Computed values

Crystal, Case, Functional, Remark, NQCC C_Q for ¹⁷O [MHz], EFG tensor asymmetry
amorphous InGaZnO4 quenched at 270 K/ps, "O atom (of a hydroxyl; neighbours In at 2.10 Å (which has 6 O), In at 2.13 Å (5 O); H at 0.977 Å; 0.98 Å from the defect) at an O vacancy holding two H (charge +2; as one H on metal and a hydroxyl; the missing O was bonded to 3 Zn; nearest metals Zn at 1.8 Å, Zn at 2.2 Å, Zn at 2.5 Å, Zn at 3.2 Å and In at 3.7 Å)", r2SCAN, "such values missed their lab check; a learned potential made the glass; the sign means little, as η is near 1", 6.11, 0.91